- In3GaAl4Sb3As5 (Pm, no. 6): GGA-PBEsol (remark: doubtful: the gap is so narrow that the bands may be inverted) orientationally averaged effective hole mass (harmonic average) 0.078 m_0
- MgAg2SiTeS3 (Cm, no. 8): HSE orientationally averaged effective hole mass (harmonic average) 0.778 m_0
- Cs4K3RbHg4Te4 (P222, no. 16): r²SCAN orientationally averaged effective hole mass (harmonic average) 0.803 m_0, CsRbHgTe–CsKHgTe mixing energy (P4222 endmembers as reference) 4.439 meV per atom
- Rb2HgGeSe4 (I-4): LDA orientationally averaged effective hole mass (harmonic average) 0.655 m_0
- NaLi5O6 (R32, no. 155): OFR2 orientationally averaged effective hole mass (harmonic average) 1.980 m_0
- TeAsCl (P3m1): GLLB-SC orientationally averaged effective hole mass (harmonic average) 0.823 m_0
- LiMnCl3 (R-3, no. 148): GGA-PBEsol (remark: doubtful) orientationally averaged effective hole mass (harmonic average) 2.422 m_0
- CsAuTe2Se (C2/c, no. 15): GGA-PBEsol orientationally averaged effective hole mass (harmonic average) 0.383 m_0, Hill shear modulus 6.40 GPa, VRH-averaged elastic modulus E 16.96 GPa, Poisson's ratio (Hill) 0.325, longitudinal sound speed in the polycrystalline material 1.965 km/s
- Ag2CdSiSSe3 (Cm, no. 8): GGA-PBEsol orientationally averaged effective hole mass (harmonic average) 0.660 m_0, Hill shear modulus 16.04 GPa, VRH-averaged elastic modulus E 44.12 GPa, Poisson's ratio (Hill) 0.375, longitudinal sound speed in the polycrystalline material 3.852 km/s
- CoSI (C2/m, no. 12), nanosheet, number of layers: 1: rev-vdW-DF2 orientationally averaged effective hole mass (harmonic average) 0.432 m_0
- ZrSHBr (R3m, no. 160): vdW-DF3-opt1 orientationally averaged effective hole mass (harmonic average) 1.026 m_0
- ordered Cd0.25Mg0.75Te (Pmm2, no. 25): r²SCAN orientationally averaged effective hole mass (harmonic average) 0.408 m_0
- Ag2HfCl6 (P-31m, no. 162): r2SCAN+rVV10 (remark: doubtful) orientationally averaged effective hole mass (harmonic average) 1.879 m_0
- NaTaOCl4 (C2/m, no. 12), nanosheet, 2 monolayers: MVS (remark: doubtful: the cells may differ in a second way, such as a distortion that only some of them made, so their differences needn't come from the stated change) orientationally averaged effective hole mass (harmonic average) 1.936 m_0
- PbCl2F (I4/mmm, no. 139): GLLB-SC orientationally averaged effective hole mass (harmonic average) 0.569 m_0
- Sn2Ge6Se6TeS (Imm2, no. 44): BEEF-vdW (remark: doubtful) orientationally averaged effective hole mass (harmonic average) 0.162 m_0